| crystal | space group | system | functional | result |
|---|---|---|---|---|
| (100) ordered PtGe₀.₅Si₀.₅ surface | Pmc2₁, orthorhombic | 9.1 Å slab | DFT (PBEsol) | electron work function 4.91 eV |
| Sc-Ru-In compound Sc₃Ru₂In₃ | P31m, trigonal | V_Sc× defect, 24-atom supercell, referenced to the pure elements | r2SCAN+SOC | ΔE_f 3.33 eV |